| Crystal | Symmetry | System | Theory | Mean density of states in a window of roughly ±0.4 eV centred on E_F [states/eV per atom] |
|---|---|---|---|---|
| Ti2CoNi2Si4 | P3m1 | neutral Va_Ni (next to 5 Si and 3 Ti), supercell of 36 atoms | HISS | 0.234 |
| ZrPt12In3 | P4/mmm | - | SOGGA | 0.565 |
| WTi2IrO8 | Cmm2 | - | HSE06 | 0.127 |
| CaAg2In5 | Immm | Zn_Ag, site fraction 1/6 | LDA | 0.322 |